Calculated properties

Calculations on the (010) surface of La3Ag2Ga4 [C2/m] (9.2 Å film) with SOGGA yield a mean density of states in a window of roughly ±0.2 eV centred on EF of 0.843 states/eV per atom.
Calculations on an ultrathin sheet of In2SSeTe [Cm] (1 layer) with r²SCAN+D3(BJ) (remark: doubtful: it includes the strain energy of another functional's geometry) yield a formation enthalpy of -0.51 eV atom⁻¹.